DFT results

formula; case; functional; remark; vertical level above valence band of 4H-SiC (charge +2 to +1) [eV]; relaxation energy after the vertical transition (charge +2 to +1) [eV]; mass-weighted displacement ΔQ between the charge states (+2/+1) [amu^½ Å]
interstitial C near the interface of nitrided SiO2 on the polar faces of 4H-SiC; 0.6 Å into the amorphous SiO2 from interface 2, the C face, (000-1), of 4H-SiC against nitrided SiO2, bonded to 1 C + 1 O at charge +2, bonded to 1 C + 1 O + 1 Si at charge -2; HSE06; "one site in one model; a metastable level; includes a wider rearrangement of the stack; this method missed its lab check; includes rebonding"; 2.10; 1.51; 6.4